Computed values

r²SCAN gives monoclinic AlZr2Si (space group No. 11) a d_NN(Al–Si) of 2.50 Å and a d_NN(Zr–Si) of 2.76 Å.
r²SCAN gives rhombohedral PtRh2Y4 (space group No. 166) a d_NN(Y–Rh) of 2.93 Å and a d_NN(Y–Pt) of 2.97 Å.
r²SCAN predicts that orthorhombic SnCdKRb (space group No. 38) has a d_NN(Cd–Sn) of 2.78 Å, a d_NN(K–Sn) of 3.81 Å and a d_NN(Rb–Sn) of 3.82 Å.
r²SCAN gives KCuMnS3 (space group P21/m) a d_NN(Cu–S) of 2.26 Å, a d_NN(Mn–S) of 2.37 Å and a d_NN(K–S) of 3.20 Å.
r2SCAN+rVV10 predicts that trigonal dilanthanum triselenide (La2Se3) (space group No. 164) has a d_NN(La–Se) of 2.91 Å.
r²SCAN gives orthorhombic W3V4Nb (space group No. 47) a d_NN(V–W) of 2.63 Å and a d_NN(Nb–V) of 2.67 Å.
r2SCAN+rVV10 predicts that monoclinic TaTe3 (space group No. 11) has a d_NN(Ta–Te) of 2.83 Å and a nearest-neighbour Te–Te distance of 2.85 Å.
r²SCAN predicts that orthorhombic WTaHf (space group No. 74) has a nearest-neighbour W–W distance of 2.68 Å, a d_NN(Ta–W) of 2.72 Å and a d_NN(Hf–W) of 3.16 Å.
r²SCAN gives trigonal TlNaGeF6 (space group No. 149) a d_NN(Ge–F) of 1.81 Å, a d_NN(Na–F) of 2.29 Å and a d_NN(Tl–F) of 2.80 Å.
r²SCAN predicts that NiPdSe3 (space group P21/m) has a d_NN(Ni–Se) of 2.34 Å and a d_NN(Pd–Se) of 2.47 Å.
r²SCAN predicts that orthorhombic Pt5Co (space group No. 38) has a d_NN(Co–Pt) of 2.61 Å and a nearest-neighbour Pt–Pt distance of 2.71 Å.
r²SCAN gives rhombohedral PaSc3Na4Se8 (space group No. 166) a d_NN(Sc–Se) of 2.76 Å, a d_NN(Pa–Se) of 2.86 Å and a d_NN(Na–Se) of 2.92 Å.